Computed values

crystal & case & theory & remark & threshold recoil energy (at which the Cu leaves as CuH) [eV] \\
\hline
initially bare Cu(111), then modified (added H: 6.1 per nm²) & recoil ejection of Cu from the surface, kick along the outward normal to the Cu atom, which has 9 Cu-Cu and 2 Cu-H bonds to the surface and lies 0.94 Å below the highest atom, 0.66 nm² cell at 0 K & r²SCAN molecular dynamics & this method missed its lab check on differences between elements' cohesive energies; may be off, as the trajectory didn't conserve energy well; it probably has to squeeze past another atom & 5.18 \\